{"formula": "Mg2FeVO6", "sg": "P4/mmm", "xc": "GGA-PBE", "density of states within about 0.2 eV of the Fermi level [states/eV per atom]": 0.275, "spin polarisation near the Fermi level [%]": -57.67, "largest spin moment on one atom [μB]": 2.208}
{"formula": "Sb2Te3", "sg": "R-3m", "case": "-1.5% biaxial strain in the (0001) plane", "xc": "PET-MAD-S 1.6+D3(BJ) (machine-learned potential)", "energy relative to the unstrained cell [meV/atom]": 2.968, "mean in-plane stress, positive in tension [GPa]": -1.009}
{"formula": "ilmenite NaSbO3", "sg": "R-3", "case": "-0.5% biaxial strain in the (0001) plane", "xc": "LDA", "computed band gap [eV]": 2.72, "observed": "unstrained NaSbO3 (ilmenite, R-3): band gap = 3.6 eV"}
{"formula": "Sc3AlN4", "sg": "R-3m", "case": "-0.5% uniaxial strain along [11-20]", "xc": "LDA", "energy relative to the unstrained cell [meV/atom]": 0.317, "uniaxial stress, positive in tension [GPa]": -2.015}
{"formula": "Ag3Au3GaSb", "sg": "R3m", "xc": "GGA-PBE", "lattice constant a [Å]": 4.728, "lattice constant c [Å]": 23.52, "density [g/cm³]": 12.10, "mean distance to the nearest neighbour [Å]": 2.838}
{"formula": "platinum nickel silicide Pt₅Ni₃Si₈", "sg": "Pm", "case": "pressurized to 4.5 GPa", "xc": "PET-OMat-S (machine-learned potential)", "volume [Å³/atom]": 13.8}
{"formula": "InSb₃Te₆", "case": "two-dimensional (2D) nanosheet", "xc": "GGA-PBEsol", "remark": "doubtful", "ionization energy [eV]": 5.17}
{"formula": "intermetallic CaPt₅", "sg": "P6/mmm", "xc": "r²SCAN", "volume [Å³/atom]": 18.2}
{"formula": "titanium nitride", "case": "(001)-plane biaxial strain: -3%", "xc": "PET-MAD-S 1.6 (machine-learned potential)", "lowest optical phonon at the zone centre (negative if imaginary) [cm⁻¹]": 517.2}
{"formula": "intermetallic TiMo₃Co₈", "sg": "P4̄m2", "case": "(001)-plane biaxial strain: -1%", "xc": "GGA-PBEsol", "volume [Å³/atom]": 11.5}
{"formula": "AlIn₃P₂As₂", "sg": "Cm", "case": "(100)-plane biaxial strain: +3%", "xc": "CHGNet 0.3.0 (machine-learned potential)", "volume [Å³/atom]": 26.6}
{"formula": "ReB2-type WB2", "sg": "P63/mmc", "xc": "GGA-PBEsol", "density of states within about 0.2 eV of the Fermi level [states/eV per atom]": 0.122}